{"formula": "AgCs₂SbCl₆ double perovskite", "sg": "Fm3̄m", "xc": "HSEsol", "formation energy [eV per atom]": -1.41}